First-principles data

1. LaCrAs2O8 (P-3m1, trigonal): r²SCAN+U m_e* in the ab plane 2.2 m_0